- Ga4SeS3 (P3m1): r²SCAN+rVV10 cell volume per atom 22 Å³/atom
- NaBP2O7 (Pcca): r2SCAN ε_inf 2.14